Computed values

## Pd3ZnO6 (Cmmm)
PBEsol results
bulk modulus K: 201 GPa

## MgWRu2 (P4/mmm, #123)
PET-OMat-S (machine-learned potential) results
bulk modulus K: 170 GPa

## SrCa2Se3 (P-3m1, #164)
LDA results
bulk modulus K: 55 GPa

## Mg2BeCdS4 (R3m, #160)
PET-OMat-S (machine-learned potential) results
bulk modulus K: 59 GPa

## SrCa3Rh6Mg2 (R3m)
PBEsol results
bulk modulus K: 97 GPa

## Sr2Zn2In2Cd3Ga (C2, #5)
PBEsol results
bulk modulus K: 49 GPa

## ZnTa2O6 (Imm2)
MACE-MPA-0 (machine-learned potential) results
bulk modulus K: 171 GPa

## MgGa3 (Pm-3m)
PBEsol results
bulk modulus K: 59 GPa

## In3AlBi4 (P-4m2, #115)
PBEsol results
bulk modulus K: 37 GPa

## SiGeTe2I2 (P-1, #2)
rVV10 results
remark: doubtful: it relaxed to a cell whose proportions differ from the given one's by over 8%
bulk modulus K: 20 GPa

## Y2Pt3PdSi2 (P3m1, #156)
PBEsol results
bulk modulus K: 148 GPa

## InAlPBi (P-4m2, #115)
PET-OMAD-S (machine-learned potential) results
bulk modulus K: 52 GPa